hybrid DFT (HSE06) gives substitutional Mg on the In site (site 2 of 2) in rhombohedral In2Al3PAs4 (R3m) (substituted fraction x = 1/8) (remark: doubtful) a net spin moment of the cell of 0.000 μB and a largest spin moment on one atom of 0.000 μB.
DFT (PBEsol) predicts that substitutional Mo on the W site in cubic ScWCr4 (F-43m) (dopant: Mo, 25%) has a density of states within about 0.4 eV of the Fermi level of 0.759 states/eV per atom.
PBEsol+DMFT predicts that a (1 0 0)-oriented surface of tetragonal CaCo2Si2 (I4/mmm) (11.5-Å-thick slab) has a largest lasting moment of a d shell in the paramagnet of 0.309 μB, a largest instantaneous moment of a d shell of 1.368 μB and a mass enhancement of the quasiparticles of 1.359.
DFT (r2SCAN) gives Fe substituting for Cu (site 1 of 2) in La3Cu2BiO8 (P4mm) (1 in 4) (remark: doubtful) a spin polarisation near the Fermi level of 11.63 % and a net spin moment of the cell of 3.046 μB.
rMS-RPBEl predicts that the (010) surface of MnFe4 (Fmmm) (7.8 Å film) (remark: doubtful) has a work function of 4.6 eV.
PET-OMat-S (machine-learned potential) predicts that TiHg (P4/mmm) has an energy of formation of 0.0 eV per atom.
r²SCAN+D3(BJ) gives a (1 1 0)-oriented surface of Heusler TiPd2Sn (Fm-3m) (4.5-Å-thick slab) a density of states within about 0.2 eV of the Fermi level of 0.935 states/eV per atom.
r²SCAN+D3(BJ) gives monoclinic AgTeO3 (C2/m) a density of states within about 0.4 eV of the Fermi level of 0.415 states/eV per atom.